Simulation summary

Co3Pt2PdO6(010) surface in C2/m, 4.2 Å film by DFT (PBEsol) → work function 4.66 eV
NbTiO4(100) surface in I-4m2, 3.9 Å film by DFT (PBE) → work function 3.99 eV
MoSiC2 in P63mc, (11-20) surface, 4.6 Å film by DFT (r2SCAN) → work function 4.72 eV
RuFe2 in Fmmm, (001) surface, 12.4 Å film by DFT (PBE) → work function 4.62 eV
HfSnSe4 in P2/m, sheet, 1 layer by DFT (PBE) → work function 5.95 eV
silver(0001) surface in R-3m, 21.3 Å film by r2SCAN+D4 (remark: doubtful) → work function 4.48 eV; vs measured: Ag (phase not stated): work function 4.3 eV (vacuum work function)
TaTiSi2(100) surface in Immm, 8.9 Å film by DFT (PBEsol) → work function 4.24 eV
HgSiCSe in R3m, two-dimensional (2D) nanosheet, 2 layers by PBE+D3(BJ) → work function 3.98 eV
AgZr2(001) surface in I4/mmm, 11.9 Å film by PW91 → work function 3.88 eV
MnCo3(111) surface in Pm-3m, 3.9 Å film by RPBE (remark: doubtful) → work function 5.01 eV
Sn3SSe5, Bi_Se (site 3 of 5) in a sheet, 1 in 15 by DFT (PBEsol) (remark: doubtful) → work function 5.16 eV
HfMoN2 in P-6m2, (11-20) surface, 5.4 Å film by DFT (r2SCAN) → work function 3.49 eV